Simulation summary

DFT-HSE06 predicts that In2SiO5 (C2/c) has a formation energy of -2.11 eV per atom.
DFT-r2SCAN predicts that CaNi2Sn (#194) has a formation energy of -0.33 eV per atom.
DFT-r2SCAN gives Y3Mg2Os (#123) a formation energy of -0.17 eV per atom.
DFT-r2SCAN predicts that La2Ti2SiO9 (#12) has a formation energy of -3.52 eV per atom.
HSEsol predicts that Sr2CdO2I2 (C2/m) has a formation energy of -2.02 eV per atom.
HSEsol gives Mg3ZnS4 (#215) a formation energy of -1.41 eV per atom.
r²SCAN+rVV10 gives GaC3NH12 (#160) a formation energy of -0.11 eV per atom.
r²SCAN+rVV10 predicts that ZnC2O4N4H6 (#7) has a formation energy of -0.69 eV per atom.
DFT-HSE06 predicts that In2GeTe (I-42d) has a formation energy of -0.22 eV per atom.
r²SCAN+rVV10 predicts that Na3Sn4S8 (#12) has a formation energy of -0.77 eV per atom.
DFT-r2SCAN predicts that NaCu2NbS4 (#40) has a formation energy of -0.90 eV per atom.
r²SCAN+U predicts that Mg3Mo2O7 (#9) has a formation energy of -2.46 eV per atom.
DFT-r2SCAN predicts that ThHfN2 (#166) has a formation energy of -1.80 eV per atom.
r²SCANh gives Ti2SnO6 (P-31m) a formation energy of -2.82 eV per atom.
r²SCAN+rVV10 predicts that AgBiOS (#129) has a formation energy of -0.75 eV per atom.
DFT-r2SCAN predicts that BaCaAg3 (Cmcm) has a formation energy of -0.28 eV per atom.